Computed values

GGA-PBEsol gives a (110)-oriented film of Zr₂AsN (about 8 Å thick ({100} on the underlying cubic axes)) a lattice constant a of 5.039 Å, a lattice constant b of 5.060 Å, a mean distance to the nearest neighbour of 2.340 Å and a height between the outermost atoms of 6.141 Å. PET-OMat-S (machine-learned potential) gives Hf₂CSi (space group P6₃/mmc) an energy of formation of -0.82 eV/atom. HSE06 gives the Ca₂ZnGa₆ (110) surface (space group C2/m) (5.0 Å film) (remark: doubtful) a density of states within about 0.2 eV of the Fermi level of 0.300 states/eV per atom. SevenNet-0 (machine-learned potential) gives the point defect C_F (2-fold site) in CaAg₅F₈ (space group I4̄) (1 in 16) a substitution energy of 5.31 eV. PBEsol+DMFT gives Ni₂Cu (space group C2/c) a largest lasting moment of a d shell in the paramagnet of 0.299 μB, a largest instantaneous moment of a d shell of 1.014 μB and a mass enhancement of the quasiparticles of 2.226. r²SCAN gives LaRhSi₂ (space group P2₁/m) a density of states within about 0.4 eV of the Fermi level of 0.549 states/eV per atom. r²SCAN gives Zr4PdPt3In8 (space group I4/mmm) a density of 10.37 g/cm³, a mean distance to the nearest neighbour of 2.895 Å, a lattice constant a of 6.528 Å, a lattice constant c of 14.85 Å, a mean distance from Pd to its 8 nearest neighbours of 2.825 Å and a mean distance from Pt to its 8 nearest neighbours of 2.827 Å. r²SCAN predicts that W₂V₂S₅Te₃ (space group Pm) has a density of states within about 0.4 eV of the Fermi level of 0.506 states/eV per atom.